{"compound": "the aqueous cleavage of the Si-N bond of Si(OPO(OH)2)(OH)2-NHSiH3 (a cluster model of nitride in phosphoric acid) by OH⁻", "system": "3 further explicit waters, etchant at 1 mol/L, an alternative to the lowest path found, associative path", "method": "LC-ωPBE-D3(BJ)/SMD//B3LYP-D4", "remark": "this method missed its lab check; ωB97M-V's Si-N barriers are far below those from measured etch rates", "activation free energy at 25 °C (largest rise from the reactants or any earlier minimum) [kJ mol⁻¹]": 56.3}
{"compound": "the reaction Mo((CH3)3CN)2Cl2* + H* → Mo((CH3)3CN)2Cl* + HCl* on Mo(110)", "method": "harmonic transition-state theory on optB88-vdW//rev-vdW-DF2", "remark": "the same calculation in rev-vdW-DF2 missed its lab check on barriers; probably too high; only an estimate, as no saddle converged", "log10 of the forward rate constant in s⁻¹ at 200 °C, per site at unit coverages": -11.2, "log10 of the forward rate constant in s⁻¹ at 300 °C, per site at unit coverages": -6.8, "log10 of the forward rate constant in s⁻¹ at 400 °C, per site at unit coverages": -3.7, "lg(k_rev/s⁻¹) at 300 °C, site-normalised, unit coverages": 12.0}
{"compound": "bare Cu(111) vs. a-TiO2 (4.1 OH/nm²)", "system": "initial uptake of (cyclopentadienyl)tris(dimethylamido)hafnium with no inhibitor, at 10 Pa precursor", "method": "transition-state theory on rev-vdW-DF2//r2SCAN+rVV10 (no better than guessing on published processes)", "remark": "this method missed its lab check on sticking probabilities; first steps on ideal surfaces, not a film's selectivity; one patch of a glass that a learned potential made; this approach missed its lab check on selectivity; uptake on Cu(111) may be too high; uptake on TiO2 may be too high", "log10 of the ratio of the uptake rate on Cu(111) to that on TiO2 at 150 °C": -1.6, "log10 of the ratio of the uptake rate on Cu(111) to that on TiO2 at 250 °C": -2.5, "log10 of the ratio of the uptake rate on Cu(111) to that on TiO2 at 350 °C": -3.1}
{"compound": "amorphous Si3N4", "system": "one He atom, at one cell's bottleneck, in a ring of 4 Si and 4 N atoms, centred 1.62 Å from the nearest atom of the undisturbed glass, closest contact He to Si 1.78 Å", "method": "transition-state theory on r2SCAN+rVV10", "remark": "not checked against measurements; a learned potential made the glass; uncertain by an order of magnitude or more; a real film may be far more permeable", "decadic logarithm of the gas permeability coefficient in mol·m⁻¹·s⁻¹·Pa⁻¹ for that cell at infinite dilution and 25 °C": -54.3, "decadic logarithm of the gas permeability coefficient in mol·m⁻¹·s⁻¹·Pa⁻¹ for that cell at infinite dilution and 200 °C": -39.2, "decadic logarithm of the gas permeability coefficient in mol·m⁻¹·s⁻¹·Pa⁻¹ for that cell at infinite dilution and 400 °C": -31.6, "decadic logarithm of the gas permeability coefficient in mol·m⁻¹·s⁻¹·Pa⁻¹ for that cell at infinite dilution and 900 °C": -24.0}
{"compound": "reaction 4 Al(CH3)3(g) + RhCl3(g) → RhAl(s) + 3 Al(CH3)2Cl(g) + 6 CH3(g)", "method": "ωB97M-V with measured sublimation enthalpies and rev-vdW-DF2's formation energy of the solid", "remark": "this method missed its lab check", "Δ_rH(298 K) [eV]": 1.18}
{"compound": "Al-doped 4H-SiC (P6₃mc, 0.781% of Si sites substituted, 3.8×10²⁰ cm⁻³)", "system": "periodically repeated neutral dopants, h site coordinated by 4 C, r2SCAN lattice constants of the pristine host, site symmetry 3m, no SOC", "method": "LAK on r2SCAN geometries", "remark": "not checked against measurements; another form is close in energy, and other methods may prefer it", "penetration of the Fermi level into the valence band [eV]": 0.072, "CBM position above E_F [eV]": 3.036}
{"compound": "non-crystalline In-Ga oxide of metal composition In:Ga = 1:1", "system": "O atom (bonded to 3 Ga; 2.93 Å from the defect) at an O vacancy (charge +2; the missing O was bonded to 1 In and 2 Ga; nearest metals Ga at 2.3 Å, Ga at 2.3 Å, Ga at 2.6 Å, Ga at 2.8 Å and In at 3.1 Å)", "method": "r2SCAN meta-GGA", "remark": "not checked against measurements; a learned potential made the glass; without the cell's charged background, about 0.2 eV higher per unit of positive charge; with the core hole its sign may differ", "ΔE_B(O 1s, initial state) with respect to the pristine-film O average [eV]": 0.91, "initial-state contribution to the O 1s binding energy shift, referenced to the same atom with no defect present [eV]": 0.24}
{"compound": "AlNi8Lu3", "space_group": "P63/mmc, no. 194", "system": "DFT-r2SCAN optimised crystal structure", "method": "PBEsol + Boltzmann transport with a constant mean free path", "remark": "not checked against measurements", "three-axis average of the transverse orbital MR at a field-mean free path product of 100 T nm [%]": 5.4, "three-axis average of the transverse orbital MR at a field-mean free path product of 1000 T nm [%]": 95, "ordinary (orbital) longitudinal magnetoresistance averaged over three axes at a field–mean-free-path product of 100 T nm [%]": 2.7, "ordinary (orbital) longitudinal magnetoresistance averaged over three axes at a field–mean-free-path product of 1000 T nm [%]": 32}
{"compound": "free-standing rutile (P42/mnm) TiO2(101) slab with 6 cation layers", "system": "both in-plane lattice parameters strained by -2%, bare faces", "method": "LDA on r2SCAN+rVV10 geometries", "remark": "not checked against measurements; these methods wrongly put other TiO2 phases below rutile", "energy relative to the bulk rutile (P42/mnm) phase without strain [meV per cation]": 354.9, "energy of the equally strained crystal that it was cut from relative to the bulk rutile (P42/mnm) phase without strain [meV per cation]": 6.6}
{"compound": "Ta at the Σ13 symmetric tilt grain boundary of hcp Ru with boundary plane (31-40) and tilt axis [0001]", "system": "solute on the Ru site 0.7 Å away from the interface plane, boundary area of 0.83 nm² per solute atom", "method": "r2SCAN meta-GGA", "remark": "this method missed its lab check", "solute segregation energy, referenced to a substitutional site in bulk Ru (negative values favour segregation) [eV]": -0.48}
{"compound": "IGZO", "space_group": "P2/m, no. 10", "system": "nearest-neighbor H_i–V_Ga pair, Ga/Zn order: rows, net charge: -1, spin: 1/2, symmetry: ~C1", "method": "DD-PBE0 on HSE06 geometries", "remark": "this charge is never the stable one", "total spin population on the Ga atoms [electrons]": -0.01, "total spin population on the H atoms [electrons]": 0.00, "total spin population on the In atoms [electrons]": 0.00, "total spin population on the O atoms [electrons]": 0.99, "total spin population on the Zn atoms [electrons]": 0.02}
{"compound": "N2 on Pt(111)", "method": "rev-vdW-DF2", "vibrational zero-point energy change accompanying adsorption [eV]": 0.05, "total net Bader charge summed over the adsorbate atoms [e]": -0.08, "work function change upon adsorption at one adsorbate per 1.29 nm² [eV]": -0.16, "highest adsorbate normal-mode frequency (harmonic approximation) [cm-1]": 2205}
{"compound": "CH3CH adsorbed on the Si-terminated TiSi(210) surface (b < c < a)", "method": "RPBE//rev-vdW-DF2", "remark": "the same calculation in rev-vdW-DF2 missed its lab check", "E_f (vs. CH4(g), H2(g)) [eV]": 1.91}
{"compound": "hydroxylated (-111) surface of monoclinic HfO2 with 2.3 terminal and 2.3 bridging OH groups per nm²", "system": "C atom (in C8H20HfN2; bonded to 3 H and C; one of 4 alike) of the adsorbed product of the step O-H* + O-Hf(NEt2)3* → (O)2Hf(NEt2)2* + HNEt2 (earlier: Hf(NEt2)4 binds at O-H and loses NEt2 as HNEt2), θ = 0.76 nm⁻²", "method": "r2SCAN ΔSCF on r2SCAN+rVV10 geometries", "remark": "not checked against measurements; the product may have lower forms", "core-level C 1s binding-energy shift (relative to C bonded to 3 H and C in gaseous Hf(NEt2)4) [eV]": -0.17, "initial-state part of the C 1s shift (relative to C bonded to 3 H and C in gaseous Hf(NEt2)4) [eV]": 0.43, "final-state (screening) part of the C 1s shift (relative to C bonded to 3 H and C in gaseous Hf(NEt2)4) [eV]": -0.60}
{"compound": "interstitial oxygen in amorphous indium gallium zinc oxide (In:Ga:Zn = 1:3:2)", "system": "at a site where it rests at charge 0 as a peroxide ion, with O bonded to Ga at 1.87 Å, Zn at 2.07 Å, and O bonded to In at 2.19 Å, In at 2.25 Å, Fermi level at the conduction band minimum, against ½O2", "method": "DD-PBE0", "remark": "a learned potential made the glass; not checked against measurements, and a related check on crystals missed; one site in one model", "energy of formation for charge state 0 [eV]": 1.00, "energy of formation for charge state -2 [eV]": -2.45}
{"compound": "reactant adduct in the vapor-phase ligand-exchange step MoCl4 + Si2H6 → MoHCl3 + SiH3SiH2Cl", "system": "2S+1 = 3", "method": "PW6B95-D3(BJ)//ωB97X-D3(BJ)", "remark": "not checked against measurements", "enthalpy at 298 K with respect to the infinitely separated reactants [kJ mol⁻¹]": -18.1}
{"compound": "a-InGaZnO (In:Ga:Zn = 5:1:6)", "system": "H atom (neighbours Zn at 1.70 Å (which has 4 O), In at 2.28 Å (4 O); nearest O at 2.39 and 2.46 Å) with the most spin in its sphere at interstitial H (charge 0; as H on metal; nearest metals Zn at 1.7 Å, In at 2.3 Å, In at 2.5 Å, In at 3.1 Å and Zn at 3.2 Å)", "method": "LAK on r2SCAN geometries", "remark": "a learned potential made the glass; the structure isn't a minimum in HSE06; this form is never the stable one in HSE06", "¹H Fermi contact hyperfine coupling [MHz]": 730, "principal value of A(¹H) with the smallest magnitude [MHz]": 728, "¹H hyperfine interaction along the principal axis of second-strongest coupling [MHz]": 729, "¹H hyperfine coupling tensor principal component (largest in magnitude) [MHz]": 732}
{"compound": "baddeleyite (zirconia)", "system": "N_O center, at the 4e position, surrounded by 3 zirconium and 1 oxygen atoms averaging 2.21 Å away", "method": "DD-RSH-CAM", "remark": "a charge may not be stable; this method missed its lab check", "trap level E_t − E_v (+1/0) [eV]": 2.60, "trap depth E_c − E_t (+1/0) [eV]": 3.69, "trap level E_t − E_v (0/-1) [eV]": 2.80, "trap depth E_c − E_t (0/-1) [eV]": 3.49}
{"compound": "CH2OH* dissociation into CH2* and OH* on Rh(111)", "method": "RPBE//rev-vdW-DF2", "remark": "not checked against measurements", "energy change of the surface reaction, each species adsorbed on its own [eV]": -0.03}
{"compound": "(2×1)-reconstructed Si(100) surface with each dimer atom capped by one Cl", "system": "surface Si atom (bonded to 3 Si, and to F of the adsorbate; 2.0 Å below the adsorbate-free surface's top heavy atom) beside reacted HfF4 (turned into ClF4Hf (with Cl from the slab, on Si)), θ = 0.85 nm⁻²", "method": "r2SCAN on r2SCAN+rVV10 geometries", "remark": "other products may be lower", "ground-state Bader charge of Si [e]": 0.68, "Bader charge of Si with the core hole (hole charge included) [e]": -0.33}
{"compound": "the aqueous equilibrium [Co(NH2OH)(H2O)5]²⁺ ⇌ [Co(NH2OH)(OH)(H2O)4]⁺ + H⁺", "system": "ligand, in any protonation state: hydroxylamine", "method": "ωB97M-V/SMD//B3LYP-D4 with 12 explicit outer waters", "remark": "this method missed its lab check; the method's mean absolute error on like measurements is 1.6 log units", "−log₁₀ K_a (T = 25 °C)": 7.1, "standard free energy of reaction (ΔG°_r, 25 °C) [kJ mol⁻¹]": 40.7}
{"compound": "intermediate in the aqueous cleavage of the Ge-N bond of Ge(OH)3-NHGeH3 (a cluster model of germanium oxynitride) by HF with H3O⁺", "system": "3 further explicit waters, etchant at 1 mol/L, its parts already together, associative path; at this point: adduct", "method": "ωB97M-V/SMD//B3LYP-D4", "Ge-N Wiberg bond order (bond to the leaving group)": 0.52, "q_IAO(central Ge) [e]": 1.75, "leaving-nitrogen IAO charge [e]": -0.86, "Wiberg index of the Ge–F bond just formed": 0.47}
{"compound": "polar orthorhombic (Pca21) HfO2 with Y on 6.25% of the cation sites and compensating vacancies on 1.56% of the O sites, with the dopants filling adjacent cation planes in turn, normal to the polar phase's c axis", "system": "stress-free, Hf30Y2O63 cell", "method": "HSE06 hybrid DFT", "remark": "not checked against measurements", "calculated E_gap (counting any defect levels) [eV]": 4.92}
{"compound": "a-InGaZnO (In:Ga:Zn = 10:1:1)", "system": "O atom (bonded to 3 In and 1 Ga; 2.93 Å from the defect) at an O vacancy (charge 0; the missing O was bonded to 2 In and 1 Ga; nearest metals Ga at 1.8 Å, In at 2.1 Å, In at 2.6 Å, In at 3.1 Å and In at 3.2 Å)", "method": "r2SCAN meta-GGA", "remark": "such values missed their lab check; a learned potential made the glass; it may ionize in a larger cell", "nuclear quadrupole coupling constant C_Q of ¹⁷O [MHz]": -2.98, "η_Q": 0.47}